Computed values

rock-salt ZrN in Fm-3m, (110) surface, 9.6 Å film by PBE → D(E) averaged from about 0.2 eV below to about 0.2 eV above E_F 0.352 states/eV per atom
VWN2 in No. 44 by PBEsol → D(E) averaged from about 0.2 eV below to about 0.2 eV above E_F 0.496 states/eV per atom, average band velocity magnitude at E_F 4.071 10⁵ m/s
Ni by LDA → D(E) averaged from about 0.2 eV below to about 0.2 eV above E_F 1.650 states/eV per atom, average band velocity magnitude at E_F 2.893 10⁵ m/s, electron spin polarization in an energy window around E_F -79.64 %, highest spin magnetic moment among all atomic sites 0.622 μ_B [experiment: ordered moment 0.6 μB (fcc, for Ni, 0 K, neutron diffraction)]
Cr, slab model of the (111) surface, ≈11 Å thick, Cr → Fe substitution at the outermost Cr sites by PBEsol (remark: doubtful) → D(E) averaged from about 0.2 eV below to about 0.2 eV above E_F 0.947 states/eV per atom, electron spin polarization in an energy window around E_F -11.08 %, highest spin magnetic moment among all atomic sites 2.219 μ_B
WP in P-6m2, (11-20) surface, 11.2 Å film by LDA → D(E) averaged from about 0.2 eV below to about 0.2 eV above E_F 0.563 states/eV per atom
(11-20)-oriented Au3AgIn surface in No. 156, thickness t = 4.6 Å by LDA (remark: doubtful) → D(E) averaged from about 0.2 eV below to about 0.2 eV above E_F 0.273 states/eV per atom
(010)-oriented W3GeSi5 surface in No. 42, thickness t = 13.8 Å by LDA → D(E) averaged from about 0.2 eV below to about 0.2 eV above E_F 0.499 states/eV per atom
NbW in No. 11 by PBEsol → D(E) averaged from about 0.2 eV below to about 0.2 eV above E_F 0.661 states/eV per atom
(100)-oriented FeNiB2 surface in No. 31, thickness t = 7.7 Å by PBE (remark: doubtful) → D(E) averaged from about 0.2 eV below to about 0.2 eV above E_F 0.518 states/eV per atom
(10-10)-oriented SiC surface in No. 194, thickness t = 9.9 Å by r2SCAN → D(E) averaged from about 0.2 eV below to about 0.2 eV above E_F 0.358 states/eV per atom
(11-20)-oriented TiNb2MoN4 surface in No. 187, thickness t = 4.4 Å by PBE → D(E) averaged from about 0.2 eV below to about 0.2 eV above E_F 0.519 states/eV per atom
TiN, (110) film, about 8 Å thick, with Hf for the outermost Ti by WC → D(E) averaged from about 0.2 eV below to about 0.2 eV above E_F 0.545 states/eV per atom